First-principles data

| Crystal | Theory | Remark | Result |
|---|---|---|---|
| Al(CH$_3$)Br* fragmentation step giving AlBr* + CH$_3$* on an Al$_3$Sc(111) slab with an Al/Sc mixed termination | harmonic transition-state theory on r2SCAN+rVV10//rev-vdW-DF2 | the same calculation in rev-vdW-DF2 missed its lab check on barriers | log10 of the forward rate coefficient in s⁻¹ at 200 °C -0.2; log10 of the forward rate coefficient in s⁻¹ at 300 °C 1.9; log10 of the forward rate coefficient in s⁻¹ at 400 °C 3.4; log10 of the backward rate constant in site⁻¹ s⁻¹ at 300 °C and unit coverages 5.1 |
| CNH* dissociation into CN* + H* on ScSi(010) (Sc/Si termination, c < a < b setting) | harmonic transition-state theory on r2SCAN+rVV10//rev-vdW-DF2 | the same calculation in rev-vdW-DF2 missed its lab check on barriers | log10 of the forward rate coefficient in s⁻¹ at 200 °C 2.4; log10 of the forward rate coefficient in s⁻¹ at 300 °C 4.5; log10 of the forward rate coefficient in s⁻¹ at 400 °C 5.9 |